Calculations on Ba35 Mn1 O36 (space group P3m1, trigonal) with r²SCAN0 (remark: the magnetic order is undecided) yield a maximum atomic magnetic moment μ_max of 4.00 μ_B and a magnetization of 0.04 T.
Calculations on F1 H1 Na2 O12 Sb2 Te2 (space group Imm2, orthorhombic) with the study of doping limits (r²SCAN, against HSE06's band edges) yield a p-type pinning energy relative to the VBM of 2.13 eV.
With r²SCAN+rVV10, we obtain for As1 In3 S3 (space group R3̄m, rhombohedral) a mean atomic volume of 24.0 Å³ per atom.
Calculations on NaPt2Al (space group Cmcm) with r²SCAN+rVV10 yield a mean atomic volume of 16.5 Å³ per atom.
Calculations on Bi1 Rb1 Te2 (space group R3̄m, rhombohedral) with DFT-r2SCAN yield a computed energy gap of 1.36 eV.
Calculations on B1 Fe4 Pa1 (space group P6/mmm, hexagonal) with DFT-r2SCAN yield a net magnetic moment μ of 0.00 μB per atom.
With DFT-r2SCAN, we obtain for the (110) surface of Ba2CaTeO6 (space group Fm-3m) a surface formation energy of 1.24 J/m².
Calculations on stannite Cu2ZnSiS4 (space group I-42m) with DFT-r2SCAN yield a computed direct band gap of 1.65 eV. In experiments on Cu2ZnSiS4 (wurtz-stannite, Pmn21), the smallest direct gap is 3.39 eV (single crystal, E perpendicular to c, extrapolated to 0 K, piezoreflectance).
Calculations on RbLa3Hf4Ta2Te2O24 (space group P-3) with DFT-HSE06 yield a computed energy gap of 4.94 eV.
Calculations on Bi1 Na2 Nb1 O6 (space group R3̄, rhombohedral) with DFT-r2SCAN yield a shear modulus of 37 GPa and an elastic modulus (E) of 96 GPa.
Calculations on Al2 Ca1 Li2 Mg1 N4 (space group P1̄, triclinic) with DFT-r2SCAN yield a mean atomic volume of 10.7 Å³ per atom.
Calculations on BaLaPt2Si6 (space group Amm2) with DFT-r2SCAN yield a net magnetic moment μ of 0.00 μB per atom.